C inserted interstitially at a Σ3 symmetric tilt grain boundary in BCC Mo (boundary plane (111), tilt axis [1-10]), coverage of 1 C per 0.17 nm² of grain boundary, strained in tension perpendicular to the boundary at 0 K without Poisson contraction, 30-site bicrystal supercell with a smallest lateral dimension of 4.5 Å and boundaries separated by 14 Å by DFT-PBEsol (remark: not checked against measurements; the boundary with C gave way in part first, so it may depend much on the loading steps; too small to tell from the scatter between runs) -> change in the ideal tensile strength from the clean boundary's 4.0 %